DFT results

Calculations on double-layer BiSe2O5(OH) with r2SCAN+rVV10 yield a separation work of 0.319 J m-2, a tangential stiffness of 35.0 GPa/nm and a vertical gap between the layers' outermost atomic centres of 1.93 Å.
With r2SCAN with hybrid band edges, we obtain for a film of a-SiO1.22N0.52 on gallium nitride (remark: a learned potential made the glass; this method failed a lab check: barrier for electrons) a conduction band offset (CBO, barrier for electrons) of 3.23 eV.
Calculations on barium orthotitanate (10-1) (P2_1/c) with an arsenic telluride (100) (C2/m) overlayer with r2SCAN+rVV10 yield an interface separation energy of 0.378 J m-2, a shortest interfacial contact distance of 2.74 Å and an interface dipole (ID) of 0.333 eV.
Calculations on SrSn0.25Ti0.75O3/KTaO3 on SrTiO3(001) with a dielectric-dependent hybrid+SOC yield a band offset VBM(first layer) − VBM(second layer) of 0.233 eV, a calculated band gap of the first layer of 3.81 eV and a calculated band gap of the second layer of 3.85 eV.
Calculations on carbon(100) (Fd-3m) with a niobium nitride (100) (Fm-3m) overlayer with r2SCAN+rVV10 yield a shortest interfacial contact distance of 1.51 Å and an interface dipole (ID) of -3.01 eV.
With r2SCAN+rVV10 with HSE06 band edges, we obtain for R-3m RbErO2(0001) on I41/amd ZrSiO4(100) (remark: 4f levels left out) a band offset VBM(film) − VBM(substrate) of 5.22 eV and a band offset CBM(film) − CBM(substrate) of 3.82 eV.
Calculations on a RbSmO2(10-14) (R-3m)/arsenic telluride (001) (C2/m) stack, fit 2 with r2SCAN+rVV10 with HSE06 band edges (remark: 4f levels left out) yield a band offset VBM(film) − VBM(substrate) of -1.77 eV and a band offset CBM(film) − CBM(substrate) of 2.45 eV.
Calculations on gold/indium phosphide (110) with r2SCAN with HSE06 band edges (remark: this method failed a lab check: a barrier's change between two contacts on one III–V crystal; this method failed a lab check: a barrier's change between two nitrides or other such compounds on Si or Ge) yield a Φ_Bn of 0.506 eV and a Φ_Bp of 0.830 eV. When Au on InP is measured, the Schottky barrier for electrons is 0.52 eV (300 K) and the Schottky barrier for holes is 0.76 eV (300 K, p-type, vacuum-cleaved surface, capacitance-voltage).
Calculations on FeAl6(111) (Cmcm) with an YbPd(110) (Pm-3m) overlayer with r2SCAN+rVV10 yield an interface separation energy of 2.51 J m-2, a shortest interfacial contact distance of 2.41 Å and a junction contact potential of -1.08 eV.
Calculations on P-4m2 InGaSb2(112) [zincblende (110)] on F-43m AlSb(110) with r2SCAN+rVV10 with HSE06 band edges yield a band offset VBM(film) − VBM(substrate) of 0.600 eV and a band offset CBM(film) − CBM(substrate) of -0.842 eV.
With r2SCAN+rVV10, we obtain for aluminum antimonide (100) (F-43m) with a niobium nitride (100) (Fm-3m) overlayer (remark: this method failed a lab check: work of separation) an interface separation energy of 1.31 J m-2.
Calculations on I-42d AgInS2(110) on Fm-3m NaF(100) with r2SCAN+rVV10 with HSE06 band edges yield a band offset VBM(film) − VBM(substrate) of 3.01 eV and a band offset CBM(film) − CBM(substrate) of -4.38 eV.
Calculations on SiGe(110) (F-43m) with a molybdenum disulfide (0001) (R3m) overlayer with r2SCAN+rVV10 yield an interface separation energy of 0.286 J m-2, a shortest interfacial contact distance of 3.28 Å and an interface dipole (ID) of 0.146 eV.
Calculations on a bilayer with PtSSe on top of platinum disulfide with r2SCAN+rVV10 yield a binding energy per unit area of 14.9 meV Å⁻², an interlayer separation of 3.39 Å and an interfacial dipole shift of -0.102 eV.
With r²SCAN, we obtain for BaIrGa6(101) [P4/mmm, #123] a γ_surf of 0.9 J m-2.
With r2SCAN+rVV10, we obtain for YMg(111) (Pm-3m) with a platinum(111) (Fm-3m) overlayer, fit 2 an interface separation energy of 4.78 J m-2, a shortest interfacial contact distance of 2.64 Å and a junction contact potential of 3.00 eV.
With r2SCAN+rVV10 with HSE06 band edges, we obtain for a molybdenum disulfide (0001) (R3m)/gallium arsenide (110) (F-43m) stack a band offset VBM(film) − VBM(substrate) of -0.491 eV and a band offset CBM(film) − CBM(substrate) of -0.386 eV.
With r2SCAN+rVV10 with HSE06 band edges, we obtain for a Rb2Se3(010) (Cmc2_1)/scandium fluoride (100) (Pm-3m) stack a band offset VBM(film) − VBM(substrate) of 5.37 eV and a band offset CBM(film) − CBM(substrate) of -1.88 eV.
With r2SCAN+rVV10 with HSE06 band edges, we obtain for a bilayer with lanthanum oxybromide on top of SiH (remark: this method failed a lab check: barrier for holes) a band offset VBM(bottom layer) − VBM(top layer) of 2.36 eV.
Calculations on lithium phosphide (0001) (P6_3/mmc) with a silver(111) (Fm-3m) overlayer, fit 2 with r2SCAN+rVV10 yield a shortest interfacial contact distance of 2.53 Å and an interface dipole (ID) of 2.19 eV.
With r2SCAN+rVV10, we obtain for thallium antimony telluride (10-14) (R-3m) with a praseodymium bromide (11-20) (P6_3/m) overlayer, fit 4 an interface separation energy of 0.192 J m-2, a shortest interfacial contact distance of 3.51 Å and an interface dipole (ID) of -0.0791 eV.
Calculations on rhenium/SiGe(100) with r²SCAN yield an interface energy E_int of 1.24 J m-2.
With r2SCAN+rVV10 with HSE06 band edges, we obtain for P-4m2 HgCdTe2(001) [zincblende (100)] on Amm2 BaTiO3(100) a band offset VBM(film) − VBM(substrate) of 2.68 eV and a band offset CBM(film) − CBM(substrate) of -0.402 eV.
Calculations on molybdenum diselenide (0001) (P6_3/mmc) with a trinickel silicide (111) (Pm-3m) overlayer with r2SCAN+rVV10 (remark: this method failed a lab check: work of separation) yield an interface separation energy of 1.06 J m-2.